compound & case & method & Sn–O_LG distance (LG: leaving group) [Å] & imaginary-mode frequency ν$_{i}$ (magnitude) [cm^-1] & forming Sn–F bond distance [Å] & bond angle between the attacking and departing groups [deg] \\
\hline
first transition state in the aqueous cleavage of the Sn-O bond of Sn(OH)3-OSn(OH)3 (a cluster model of SnO2) by two HF & 3 further explicit waters, etchant at 1 mol/L, its parts already together, a path on which the metal first binds the new group; at this point: Sn-F forms and H transfer & B3LYP-D4/C-PCM & 2.166 & 65 & 3.140 & 77 \\